{"formula": "C–SiH2 bond scission in cyclo[CH(SiH2)CHCHCHCH]* giving (Cp)* + SiH2* on Mo/Si-terminated tetragonal MoSi2(110)", "xc": "RPBE//rev-vdW-DF2", "remark": "not checked against measurements", "surface reaction energy ΔE, each adsorbate in its own cell [eV]": 0.06}
{"formula": "the reaction CH3CH* → CH3C* + H* on Ni/Si-terminated NiSi(010) (axes b < a < c)", "xc": "RPBE//rev-vdW-DF2", "remark": "not checked against measurements", "surface reaction energy ΔE, each adsorbate in its own cell [eV]": 0.29}
{"formula": "reaction Al(N(CH3)2)(Me-amd)* → Al(N(CH3)2)* + Me-amd* on Al-terminated NiAl(100)", "case": "Me-amd: N,N'-dimethylacetamidinate", "xc": "RPBE//rev-vdW-DF2", "remark": "this method puts whole depositions too far uphill", "surface reaction energy ΔE, each adsorbate in its own cell [eV]": -0.42}
{"formula": "otherwise H-covered 4H-SiC(0001)", "case": "reaction SiH3CH3(g) → SiH2CH3* + H* (dissociative adsorption) at two neighbouring top atoms (bare Si and bare Si), 0.98 nm² cell", "xc": "r2SCAN+rVV10", "remark": "not checked against measurements; its electronic state is in doubt", "reaction energy relative to the separated reactants [eV]": -2.95}
{"formula": "the reaction Hf(CH3O)(MeCp)2(CH3)* → Hf(CH3O)(MeCp)2* + CH3* on Hf/N-terminated HfN(100)", "xc": "RPBE//rev-vdW-DF2", "remark": "this method puts whole depositions too far uphill", "surface reaction energy ΔE, each adsorbate in its own cell [eV]": -0.30}
{"formula": "amorphous La2Si2O7", "case": "reaction La-O + NH3 → La-NH2 + H-O of one molecule with one La-O bond, at one 2.36 Å bond picked for a low transition state, with the attacked La bonded to 7 O, and the leaving O to 3 La at angles of 109° and 110° to the bond", "xc": "rev-vdW-DF2 on r2SCAN+rVV10 geometries", "remark": "the same calculation in r2SCAN+rVV10 missed its lab check on reaction energies; a learned potential made the glass; other bonds change too; the search is unsure in glasses with a metal; the attacked bond doesn't fully break", "ΔEr with respect to the isolated gas molecule and the empty glass host (exothermic if < 0) [eV]": -0.31}
{"formula": "F–H bond cleavage in adsorbed HF on Rh(100), leaving F* and H*", "xc": "RPBE//rev-vdW-DF2", "remark": "not checked against measurements", "surface reaction energy ΔE, each adsorbate in its own cell [eV]": -0.19}
{"formula": "ZnF2(110)", "case": "ligand transfer F* + AlCl(CH3)2 → CH3* + AlFCl(CH3), which hands CH3 to a top Zn atom (originally bonded to 5 F; already with 1 CH3 in place of as many F), 1.65 nm² cell", "xc": "RPBE//r2SCAN+rVV10", "remark": "not checked against measurements; other bonds change too; the ligand ends on another atom", "ΔE (separated reactants → separated products) [eV]": 0.87, "desorption energy of the volatile product [eV]": 1.17}
{"formula": "decomposition AlH(CH3)2* → AlH(CH3)* + CH3* on θ-CuAl2(101) with Al/Cu termination", "xc": "r2SCAN+rVV10//rev-vdW-DF2", "remark": "this method puts whole depositions too far uphill", "surface reaction energy ΔE, each adsorbate in its own cell [eV]": -0.07}
{"formula": "otherwise uncovered (110) surface of InSb", "case": "reaction C2H5* + H* → C2H6(g) (recombinative desorption) at two bonded surface atoms (In-C2H5 and Sb-H), periodic surface cell, 1.80 nm²", "xc": "RPBE//r2SCAN+rVV10", "remark": "not checked against measurements", "reaction energy to the separated products [eV]": -1.17, "E_rxn, adsorbed final state, no desorption [eV]": -1.02, "desorption energy of the gas-phase product [eV]": -0.15}
{"formula": "non-crystalline Al3O3N", "case": "reaction Al-N + H2 → Al-H + H-N of one molecule with one Al-N bond, one 1.92 Å bond chosen for a low-energy saddle point, first shell 1 O + 3 N around the attacked Al and 4 Al around the leaving N, whose remaining bonds make angles of 101°, 106° and 133° with that bond", "xc": "r2SCAN on r2SCAN+rVV10 geometries", "remark": "the same calculation in r2SCAN+rVV10 missed its lab check on reaction energies; a learned potential made the glass; other bonds change too; the search is unsure in glasses with a metal", "ΔEr with respect to the isolated gas molecule and the empty glass host (exothermic if < 0) [eV]": 0.59}
{"formula": "amorphous LaAlO3", "case": "reaction La-O + HBr → La-Br + H-O of one molecule with one La-O bond, at one 2.36 Å bond picked as typical, with the attacked La bonded to 8 O, and the leaving O to 4 La at angles of 106°, 106° and 112° to the bond", "xc": "r2SCAN+rVV10", "remark": "this method missed its lab check on reaction energies; a learned potential made the glass; other bonds change too; the search is unsure in glasses with a metal; the molecule falls apart with no barrier; the attacked bond doesn't fully break; includes a lasting rearrangement of the glass", "ΔEr with respect to the isolated gas molecule and the empty glass host (exothermic if < 0) [eV]": 0.82}
{"formula": "α-cristobalite SiO2(101) with 4.9 single silanols per nm²", "case": "reaction Mg-O-H* + ZnEt2 → Mg-O-ZnEt* + C2H6 (next cycle's ligand exchange; following O-H* + MgCp2 → O-Mg(C5H5)* + CpH and then O-Mg(C5H5)* + H2O → O-Mg(OH)* + CpH; the grafted Mg is bonded to two O and one OH of the surface), 1.63 nm² cell", "xc": "HSE06-D3(BJ)//r2SCAN+rVV10", "remark": "not checked against measurements; other bonds change too; the starting surface has a lower form", "reaction energy with reactants and products at infinite separation [eV]": -2.30, "energy of reaction with all products still adsorbed, relative to the isolated reactants [eV]": -2.45, "E_des of the gas-phase product [eV]": 0.15}
{"formula": "reaction Ni(acac)* + H* → Ni* + Hacac* on Al-terminated Ni2Al3(10-11)", "case": "Hacac: acetylacetone (enol), acac: acetylacetonate", "xc": "rev-vdW-DF2", "remark": "this method puts whole depositions too far uphill", "surface reaction energy ΔE, each adsorbate in its own cell [eV]": 0.77}
{"formula": "PH2* → PH* + H* step on the (001) face of Al/Cu-terminated η2-CuAl, indexed with b < c < a", "xc": "rev-vdW-DF2", "remark": "not checked against measurements", "surface reaction energy ΔE, each adsorbate in its own cell [eV]": -0.03}
{"formula": "reaction CH3OH* → CH3* + OH* on Ir(111) precovered with 1.9 (Cp) per nm²", "case": "cell cross-section 1.61 nm^2", "xc": "RPBE//rev-vdW-DF2", "remark": "not checked against measurements; the layer has a lower arrangement that the search missed", "surface reaction energy ΔE, each adsorbate in its own cell [eV]": 0.24}